Computed values

When Cs3Cu2Br5 [Pnma] is calculated with r²SCAN+rVV10, the mean Bader charge on cesium atoms is 0.84 e, the mean Bader charge on copper atoms is 0.46 e and the mean Bader charge on bromine atoms is -0.69 e.
We ran r²SCAN on La1 Mg2 [No. 194] and found that its mean Bader charge on lanthanum atoms is 0.76 e and its mean Bader charge on magnesium atoms is -0.38 e.
When AgBi2SbS6 [R3] is calculated with r²SCAN+rVV10, the mean Bader charge on silver atoms is 0.44 e, the mean Bader charge on bismuth atoms is 1.40 e, the mean Bader charge on antimony atoms is 1.71 e and the mean Bader charge on sulfur atoms is -0.82 e.
We ran r²SCAN on C2 Hf4 S1 [No. 166] and found that its mean Bader charge on hafnium atoms is 1.48 e, its mean Bader charge on carbon atoms is -2.26 e and its mean Bader charge on sulfur atoms is -1.39 e.
When Ba1 In6 Sr5 [No. 65] is calculated with r²SCAN, the mean Bader charge on barium atoms is 1.09 e, the mean Bader charge on strontium atoms is 1.28 e and the mean Bader charge on indium atoms is -1.25 e.
When In1 Mg2 Rh1 [No. 119] is calculated with r²SCAN, the mean Bader charge on magnesium atoms is 1.54 e, the mean Bader charge on rhodium atoms is -2.13 e and the mean Bader charge on indium atoms is -0.94 e.
We ran r²SCAN on Sc5Rh4Si6 [Immm] and found that its mean Bader charge on scandium atoms is 1.59 e, its mean Bader charge on rhodium atoms is -1.32 e and its mean Bader charge on silicon atoms is -0.44 e.
When N4 Na2 Np1 Th1 [No. 10] is calculated with r²SCAN, the mean Bader charge on sodium atoms is 0.84 e, the mean Bader charge on thorium atoms is 2.36 e, the mean Bader charge on neptunium atoms is 2.29 e and the mean Bader charge on nitrogen atoms is -1.58 e.